{"compound": "La2FeAlO6", "space_group": "I4/m, tetragonal", "method": "MACE-MPA-0+D3(BJ) (machine-learned potential)", "remark": "not the ground state", "mean atomic volume [Å3/atom]": 11.6}